| Formula | Case | Theory | Remark | Result |
|---|---|---|---|---|
| interstitial H in amorphous In-Ga-Zn oxide (In:Ga:Zn = 4:2:3) | 168-atom sample no. 1, Fermi level at the conduction band minimum, against ½H2 | DFT (r2SCAN) | a learned potential made the glass; the activation energy is too high, to judge by measurements | ΔE_f(min) + ΔE_m(long-range) for charge state +1 0.10 eV |
| interstitial H in a-InGaZnO4 cooled at a rate of 3 K ps⁻¹ | 168-atom supercell, sample 6, E_F at the CBM, referenced to ½H2 | DD-PBE0 | a learned potential made the glass; the activation energy is too high, to judge by measurements | ΔE_f(min) + ΔE_m(long-range) for charge state +1 0.76 eV |
| interstitial H in amorphous In-Ga-Zn oxide (In:Ga:Zn = 2:2:1) | 168-atom sample no. 3, Fermi level at the conduction band minimum, against ½H2 | hybrid DFT (HSE06) | a learned potential made the glass; the activation energy is too high, to judge by measurements | ΔE_f(min) + ΔE_m(long-range) for charge state +1 0.29 eV |
| interstitial H in amorphous In-Ga-Zn oxide (In:Ga:Zn = 1:4:1) | 174-atom sample no. 3, Fermi level at the conduction band minimum, against ½H2 | HSE06 (relaxed in HSE06) | a learned potential made the glass; the activation energy is too high, to judge by measurements | ΔE_f(min) + ΔE_m(long-range) for charge state +1 0.96 eV |
| oxygen vacancy in amorphous gallium–zinc oxide (Ga:Zn atomic ratio 5:1) | 174-atom supercell, sample 7, E_F at the CBM, referenced to ½O2 | DFT (r2SCAN) | a learned potential made the glass; not checked against measurements | ΔE_f(min) + ΔE_m(long-range) for charge state +2 4.70 eV |
| an O vacancy in amorphous In-Ga-Zn oxide (In:Ga:Zn = 10:1:1) | 177-atom sample no. 5, Fermi level at the conduction band minimum, against ½O2 | hybrid DFT (HSE06) | a learned potential made the glass; not checked against measurements | ΔE_f(min) + ΔE_m(long-range) for charge state +2 2.35 eV |
| interstitial H in a non-crystalline In-Ga-Zn mixed oxide (In:Ga:Zn = 3:1:2 by moles of metal) | 168-atom supercell, sample 5, E_F at the CBM, referenced to ½H2 | HISS | a learned potential made the glass; the activation energy is too high, to judge by measurements | ΔE_f(min) + ΔE_m(long-range) for charge state +1 0.49 eV |
| amorphous indium gallium oxide (In:Ga = 2:1 in atomic ratio) with interstitial hydrogen | sample average, E_F set to the CBM, μ = ½E(H2) | HISS | a learned potential made the glass; the activation energy is too high, to judge by measurements | ΔE_f(min) + ΔE_m(long-range) for charge state +1 0.43 eV |
| interstitial H in amorphous In-Ga-Zn oxide (In:Ga:Zn = 1:1:2) | 162-atom sample no. 8, Fermi level at the conduction band minimum, against ½H2 | hybrid DFT (HSE06) | a learned potential made the glass; the activation energy is too high, to judge by measurements | ΔE_f(min) + ΔE_m(long-range) for charge state +1 0.27 eV |
| O vacancy in amorphous In–Ga–Zn–O with a cation ratio In:Ga:Zn of 2:1:3 | 162-atom supercell, sample 6, E_F at the CBM, referenced to ½O2 | HISS | a learned potential made the glass; not checked against measurements; the highest saddle's energy is only estimated | ΔE_f(min) + ΔE_m(long-range) for charge state +2 4.06 eV |
| O vacancy in amorphous In–Ga–Zn–O with a cation ratio In:Ga:Zn of 1:2:1 | 171-atom supercell, sample 4, E_F at the CBM, referenced to ½O2 | DD-PBE0 | a learned potential made the glass; not checked against measurements; corrected for the glass's own relaxation | ΔE_f(min) + ΔE_m(long-range) for charge state +2 4.86 eV |
| amorphous gallium zinc oxide (Ga:Zn = 1:1 in atomic ratio) with interstitial hydrogen | 162-atom supercell, sample 8, E_F at the CBM, referenced to ½H2 | HISS | a learned potential made the glass; the activation energy is too high, to judge by measurements | ΔE_f(min) + ΔE_m(long-range) for charge state +1 1.15 eV |
| amorphous indium zinc oxide (In:Zn = 1:1 in atomic ratio) with interstitial hydrogen | 162-atom supercell, sample 2, E_F at the CBM, referenced to ½H2 | DFT (r2SCAN) | a learned potential made the glass; the activation energy is too high, to judge by measurements | ΔE_f(min) + ΔE_m(long-range) for charge state +1 -0.32 eV |
| oxygen vacancy in amorphous gallium–zinc oxide (Ga:Zn atomic ratio 1:5) | 150-atom supercell, sample 2, E_F at the CBM, referenced to ½O2 | HISS | a learned potential made the glass; not checked against measurements | ΔE_f(min) + ΔE_m(long-range) for charge state +2 5.46 eV |
| interstitial H in amorphous In-Ga oxide (In:Ga = 1:2) | 180-atom sample no. 3, Fermi level at the conduction band minimum, against ½H2 | DFT (r2SCAN) | a learned potential made the glass; the activation energy is too high, to judge by measurements | ΔE_f(min) + ΔE_m(long-range) for charge state +1 0.23 eV |
| interstitial H in amorphous In-Ga-Zn oxide (In:Ga:Zn = 5:1:3) | 168-atom sample no. 1, Fermi level at the conduction band minimum, against ½H2 | DFT (r2SCAN) | a learned potential made the glass; the activation energy is too high, to judge by measurements | ΔE_f(min) + ΔE_m(long-range) for charge state +1 -0.29 eV |
| H_i in a-In2O3 | 180-atom supercell, sample 2, E_F at the CBM, referenced to ½H2 | DFT (r2SCAN) | a learned potential made the glass; the activation energy is too high, to judge by measurements | ΔE_f(min) + ΔE_m(long-range) for charge state +1 -0.62 eV |
| amorphous indium gallium oxide (In:Ga = 1:1 in atomic ratio) with interstitial hydrogen | 180-atom supercell, sample 8, E_F at the CBM, referenced to ½H2 | DFT (r2SCAN) | a learned potential made the glass; the activation energy is too high, to judge by measurements | ΔE_f(min) + ΔE_m(long-range) for charge state +1 0.30 eV |
| interstitial H in amorphous In-Ga-Zn oxide (In:Ga:Zn = 2:1:2) | 161-atom sample no. 7, Fermi level at the conduction band minimum, against ½H2 | hybrid DFT (HSE06) | a learned potential made the glass; the activation energy is too high, to judge by measurements | ΔE_f(min) + ΔE_m(long-range) for charge state +1 0.05 eV |
| O vacancy in amorphous In–Ga–Zn–O with a cation ratio In:Ga:Zn of 3:2:1 | 174-atom supercell, sample 1, E_F at the CBM, referenced to ½O2 | DFT (r2SCAN) | a learned potential made the glass; not checked against measurements | ΔE_f(min) + ΔE_m(long-range) for charge state +2 3.39 eV |
| interstitial H in a non-crystalline In-Ga-Zn mixed oxide (In:Ga:Zn = 3:1:1 by moles of metal) | 168-atom supercell, sample 1, E_F at the CBM, referenced to ½H2 | DFT (r2SCAN) | a learned potential made the glass; the activation energy is too high, to judge by measurements | ΔE_f(min) + ΔE_m(long-range) for charge state +1 -0.12 eV |
| O vacancy in amorphous In–Ga–Zn–O with a cation ratio In:Ga:Zn of 1:3:6 | 154-atom supercell, sample 6, E_F at the CBM, referenced to ½O2 | DD-PBE0 | a learned potential made the glass; not checked against measurements; corrected for the glass's own relaxation | ΔE_f(min) + ΔE_m(long-range) for charge state +2 4.65 eV |
| O vacancy in amorphous In–Ga–Zn–O with a cation ratio In:Ga:Zn of 2:1:1 | 171-atom supercell, sample 5, E_F at the CBM, referenced to ½O2 | DFT (r2SCAN) | a learned potential made the glass; not checked against measurements | ΔE_f(min) + ΔE_m(long-range) for charge state +2 3.18 eV |
| interstitial H in amorphous In-Ga oxide (In:Ga = 3:1) | 180-atom sample no. 1, Fermi level at the conduction band minimum, against ½H2 | HISS | a learned potential made the glass; the activation energy is too high, to judge by measurements; the highest saddle's energy is only estimated | ΔE_f(min) + ΔE_m(long-range) for charge state +1 0.28 eV |